hydroxylated (-111) face of monoclinic-phase HfO₂ bearing 2.3 terminal and 2.3 bridging OH groups per square nanometer, surface Hf atom (bonded to H and 6 O; 2.1 Å below the adsorbate-free surface's top heavy atom) beside intact adsorbed AlHMe2, at a coverage of 0.76/nm² by r²SCAN on r²SCAN+rVV10 geometries (remark: a bond of the surface opens) → Bader charge of Hf (ground state) 2.58 e, Bader charge of Hf (with the core hole, counting its charge) 2.69 e